First-principles data

Crystal & Symmetry & Theory & Remark & Highest optical phonon frequency at Γ [cm^-1] \\
\hline
PtCo2Si6 & P-3m1 & DFT-PBEsol & without LO-TO splitting & 391 \\
LiAgH2 & Pmn2_1 & SevenNet-0 (machine-learned potential) & without LO-TO splitting & 1229 \\